crystal & symmetry & case & method & result \\
\hline
SiGe5N8 & Pm & +1.8% shear strain between [001] and [010] & PBEsol & energy relative to the unstrained cell 0.833 meV/atom; shear stress 1.230 GPa \\
cubic platinum oxide (Pt$_{3}$O$_{4}$) & Pm$\bar{3}$n, no. 223 & -1.5% strain along the [001] axis, no transverse cell relaxation & PBEsol & energy relative to the unstrained cell 3.342 meV/atom; uniaxial stress, positive in tension -5.364 GPa \\